Computed values

[r2SCAN+rVV10] a free-standing (112) film of 8 cation layers cut from tetragonal (P42/nmc) ZrO2, indexed on a 3.6 × 3.6 × 5.2 Å cell, with 1 HCl taken up on each face per 37 Å² cell (remark: not checked against measurements; it may have no barrier to the lower form; sensitive to the arrangement of H; only metastable): change from the bulk in the spacing between cation layers 7 and 8 (counted from the face with the higher vacuum level) = -7.3 %
[r2SCAN+rVV10] unsupported (101) nanosheet comprising 8 cationic layers of orthorhombic Pca21-HfO2, polarization axis c, +1.5% applied biaxial strain, adsorbate-free (remark: this method missed its lab check; it may have no barrier to the lower form; only metastable): change from the bulk in the spacing between cation layers 7 and 8 (counted from the polarization's positive face) = -14.2 %
[r2SCAN+rVV10] free-standing Hf0.5Zr0.5O2 slab (parent phase: tetragonal P42/nmc, orientation: (112), cation layers: 8), (hkl) in the 3.6 × 3.6 × 5.2 Å cell setting, Hf/Zr ordered in alternate planes, in-plane ε_xx = ε_yy = -1.5%, no adsorbates (remark: this method missed its lab check): change from the bulk in the spacing between cation layers 7 and 8 (counted from the face with the higher vacuum level) = -14.1 %